Simulation summary

Within r2SCAN, ordered Sn0.5GeSi1.5N4 in Pm (at 15 GPa) is found to have an effective mass of electrons of 0.44 m_0.